## indium gallium arsenide InGa2As3 (space group P3m1)
PET-OMAD-S+D3(BJ) (machine-learned potential) results
volume: 23.8 Å3/atom